| formula | case | theory | remark | result |
|---|---|---|---|---|
| hydroxyl-covered monoclinic HfO2(-111) with OH densities of 2.3 nm⁻² (terminal) and 2.3 nm⁻² (bridging) | O atom (in CH3O; bonded to C, and to Hf of the surface; accepting 2 H bonds from O) of reacted SiMe3(OMe) (split into C3H9Si (on O) and CH3O (on Hf)), adsorbed at a surface density of 0.76 × 10¹⁴ per cm² | r2SCAN on r2SCAN+rVV10 geometries | other products may be lower | ground-state q_Bader(O) -1.25 e; Bader charge on O in the core-hole state, including the charge of the hole -0.73 e; ΔN_Bader of the adsorbate (core-hole state minus ground state, overestimates charge transfer) 0.24 |
| a Si vacancy near the interface of SiO2 on Si(110) | 8.6 Å into the Si from interface 1, at a site bonded to 4 Si | HISS | one site in one model; shallow levels aren't counted | stable defect charge at E_F − E_V = 0, with E_V that of Si 2 e; equilibrium charge state at E_F = E_C in Si -2 e |
| dissociation of adsorbed O2 into 2 O adatoms on Ir(111) at an acetylacetonate coverage of 3.1 nm⁻² | 1.61 nm² cell, acac: acetylacetonate | rev-vdW-DF2 | the layer has a lower arrangement that the search missed; the barrier may be far too high, as the path may not begin at the reactant's lowest pose; counts from the reactant's rearranged layer; the top may be too high, as its layer is in a higher form than the reactant's; the search may have missed a lower arrangement of the layer | transition-state O–O bond length for the bond being broken 1.61 Å; modulus of the imaginary harmonic frequency of the transition structure on a rigid slab 367 1/cm; total net Bader charge of the adsorbed species in the TS geometry -0.99 e; ZPE correction to the forward barrier -0.04 eV |
| hydroxylated α-Al2O3(0001), with 15.3 bridging OH per nm² | band of the Hf-O stretch of O bonded to two Al and Hf (mixed with the skeletal bend at Al bonded to six O; Al-O stretch of O bonded to two Al and Hf; one mode per cell) at the reacting site before the step O-HfCl3* + H2O → O-HfCl2(OH)* + HCl (earlier: HfCl4 binds at O-H and loses Cl as HCl), 1.4 nm² cell | r2SCAN+rVV10 | such values missed their lab check in r2SCAN+rVV10 | wave number (harmonic) 761 1/cm; harmonic frequency ω of the deuterated analog (D for H) 756 1/cm |
| the first transition state in the aqueous cleavage of the Ti-O bond of Ti(OH)3-OTi(OH)3 (a cluster model of TiO2) by H2O2 (keeping its O-O bond) | 3 further explicit waters, etchant at 1 mol/L, a path on which the metal first binds the new group; at this point: Ti-O forms | ωB97M-V/SMD//B3LYP-D4 | - | Wiberg bond index of the Ti–O bond to the leaving group 0.94; IAO-derived charge of the titanium center 1.52 e; IAO atomic charge on the departing O atom -0.74 e; WBI(Ti–O, forming) 0.05 |
| clean (111) surface of platinum | HfCl4 adsorbed on a full inhibitor layer of bis(dimethylamino)dimethylsilane (bound by SiMe2(NMe2)2 → SiC6H17N2* + ½ H2; 1.2 per nm²), supercell area of 1.67 nm² | transition-state theory on optB88-vdW//r2SCAN+rVV10 | not checked against measurements; with estimated vibrations | E_a(molecular desorption, 250 °C) in the Arrhenius rate law 2.43 eV; log10(k_des/s⁻¹) for molecular desorption at 150 °C -11.8; log10(k_des/s⁻¹) for molecular desorption at 250 °C -6.2; log10(k_des/s⁻¹) for molecular desorption at 350 °C -2.5 |
| Y_Hf–V_O pair at the 180° (100) DW in polar o-phase HfO2 (Pca2_1) | wall conserving the tetragonal pattern and polar-layer registry, q = +1 complex involving a 3-coordinate O site, at (0, 0, 0) and (0.25, -0.25, 0.25) in the paraelectric parent cell, one per 51 Å² of wall | LDA on r2SCAN+rVV10 geometries | not checked against measurements; the defect changes its form as the wall passes; uncorrected for its images' field, which can attract the wall | magnitude of ΔE between the domains on either side of the wall 0.169 eV |
| gas-phase reaction PH2(OSiMe3) → PH + SiMe3(OH) | - | transition-state theory on CCSD(T)//PBE0-D3(BJ) | not checked against measurements; the products need a change of spin | decadic logarithm of k∞ in s⁻¹ at a temperature of 200 °C -16.8; decadic logarithm of k∞ in s⁻¹ at a temperature of 300 °C -11.5; decadic logarithm of k∞ in s⁻¹ at a temperature of 400 °C -7.7 |
| the reaction IrCl(CO)3(g) + SiHCl3(g) + 3/2 H2(g) → IrSi(s) + 3 CO(g) + 4 HCl(g) | - | rev-vdW-DF2 | this method missed its lab check, putting depositions too far uphill | electronic reaction energy ΔE_r 2.83 eV; reaction free energy ΔG(T = 200 °C, p_i = 1 bar for each gas) 0.37 eV; reaction free energy ΔG(T = 300 °C, p_i = 1 bar for each gas) -0.11 eV; reaction free energy ΔG(T = 400 °C, p_i = 1 bar for each gas) -0.58 eV |
| one F atom replacing one O atom in amorphous In-Ga-Zn oxide (In:Ga:Zn atomic ratio 2:3:1) | O site, pre-defect bonds 1.84/1.87 Å to Ga and 2.07 Å to In, E_F = E_C, vs. ½F2 and ½O2 | HISS | a learned potential made the glass; not checked against measurements; one site in one model; includes a lasting rearrangement of the glass | energy required to form the defect in charge state -1 0.88 eV |
| clean Si(001)-(2×1) apart from the reaction site | reaction SiCl2* → SiCl* + Cl* (decomposition of an adsorbed fragment; the group's Cl moves to a surface Si atom that is bonded to its site) bridging neighbouring atoms of two dimers in one row (Si and Si), surface supercell of 2.36 nm² | HSE06-D3(BJ)//r2SCAN+rVV10 | not checked against measurements; a state with two lone dangling bonds may have a lower, spin-polarized form | reaction energy (ΔE_rxn) -0.26 eV |
| Mn_2/NH-TiN(111) (full NH layer on the next N sites) | most stable of the structures adsorbed flat | r2SCAN+rVV10 | an idealized termination | min. d(Mn–Mn), intracluster 2.84 Å; distance to the nearest surface N atom 2.11 Å; cluster charge by Bader (QTAIM) partitioning 1.49 e; net spin magnetisation of the cluster by Hirshfeld partitioning 0.0 μB; cluster–support adhesion energy, E_adh (gas-phase cluster fixed in the adsorbed geometry as reference, positive for binding) 4.25 eV |